Task: estimate the hybrid DFT (HSE06) result for anti-K2NiF4-type Ba4As2O.
Answer: computed direct gap Eg^dir 1.26 eV

Q: What does hybrid DFT (HSE06) give for Ti2Sn3O10 (space group Cmm2)?
A: The computed direct gap Eg^dir is 3.59 eV.

Q: What does hybrid DFT (HSE06) give for rhombohedral BiAlO3?
A: The computed direct gap Eg^dir is 4.09 eV and the computed electronic band gap Eg with SOC included is 3.63 eV.

Task: estimate the r²SCANh result for monoclinic Pb2Ti3O8 (space group P21/m, no. 11) (NM calculation).
Answer: computed direct gap Eg^dir 3.63 eV and mass per unit volume 6.20 g cm⁻³

Q: What does DFT (r2SCAN) give for cubic RuSeS (space group P213, no. 198)?
A: The computed direct gap Eg^dir is 1.01 eV.

Task: estimate the hybrid DFT (HSE06) result for monoclinic SrLa2WO7 (space group P21/c, no. 14).
Answer: computed direct gap Eg^dir 4.69 eV, mass per unit volume 7.00 g cm⁻³ and energy relative to the most stable decomposition products -10 meV/atom

Q: What does hybrid DFT (HSE06) give for Ti3Sn2O10 (space group Cmm2)?
A: The computed direct gap Eg^dir is 3.40 eV.

Task: estimate the hybrid DFT (HSE06) result for H-type lanthanum pyrosilicate.
Answer: computed direct gap Eg^dir 6.86 eV and computed electronic band gap Eg with SOC included 6.84 eV

Q: What does r²SCAN+rVV10 give for Cu3PS4 (space group Pmn21)?
A: The computed direct gap Eg^dir is 1.47 eV.

Task: estimate the hybrid DFT (HSE06) result for orthorhombic Na2AuSb (space group Cmcm, no. 63).
Answer: computed direct gap Eg^dir 0.72 eV

Q: What does r²SCAN+rVV10 give for trigonal PtSeS (space group P3m1, no. 156)?
A: The computed direct gap Eg^dir is 0.70 eV.

Task: estimate the hybrid DFT (HSE06) result for Ba2AgCoN2 (space group Pmmm).
Answer: computed direct gap Eg^dir 0.68 eV

Task: estimate the hybrid DFT (HSE06) result for rhombohedral BaSiF6 (barium silicofluoride) (space group R-3m, no. 166).
Answer: computed direct gap Eg^dir 10.16 eV and computed electronic band gap Eg with SOC included 10.17 eV

Task: estimate the hybrid DFT (HSE06) result for rhombohedral ScInTe3 (space group R3c, no. 161).
Answer: computed direct gap Eg^dir 1.23 eV and computed electronic band gap Eg with SOC included 0.82 eV

Task: estimate the r²SCAN+U result for monoclinic Na2CuP2O7 (space group C2/c, no. 15).
Answer: computed direct gap Eg^dir 2.63 eV

Task: estimate the hybrid DFT (HSE06) result for Cu2HgGeSe3S (space group Cm).
Answer: computed direct gap Eg^dir 0.62 eV

Q: What does hybrid DFT (HSE06) give for Ag6ScF12 (space group R-3)?
A: The computed direct gap Eg^dir is 0.22 eV.

Q: What does hybrid DFT (HSE06) give for rhombohedral YInSe2 (space group R-3m, no. 166)?
A: The computed direct gap Eg^dir is 2.10 eV and the computed electronic band gap Eg with SOC included is 1.22 eV.

Task: estimate the hybrid DFT (HSE06) result for hexagonal YGaO3 (space group P63cm, no. 185).
Answer: computed direct gap Eg^dir 4.77 eV, computed electronic band gap Eg with SOC included 4.75 eV, mass per unit volume 5.60 g cm⁻³ and energy relative to the most stable decomposition products 34 meV/atom

Task: estimate the hybrid DFT (HSE06) result for rhombohedral KPd2O3 (space group R-3m, no. 166).
Answer: computed direct gap Eg^dir 2.10 eV

Task: estimate the hybrid DFT (HSE06) result for tetragonal Ca2HfO4 (space group P42/ncm, no. 138).
Answer: computed direct gap Eg^dir 5.39 eV

Q: What does HSEsol give for cubic Ba2ZnTeO6 (space group Fm-3m, no. 225)?
A: The computed direct gap Eg^dir is 2.93 eV, the mass per unit volume is 7.15 g cm⁻³ and the energy relative to the most stable decomposition products is -51 meV/atom.

Q: What does hybrid DFT (HSE06) give for orthorhombic BaHgS2 (space group Pmc21, no. 26)?
A: The computed direct gap Eg^dir is 2.04 eV.

Q: What does hybrid DFT (HSE06) give for tetragonal CuZn2AlSe4 (space group I-42m, no. 121)?
A: The computed direct gap Eg^dir is 2.19 eV, the mass per unit volume is 4.95 g cm⁻³ and the energy relative to the most stable decomposition products is 1 meV/atom.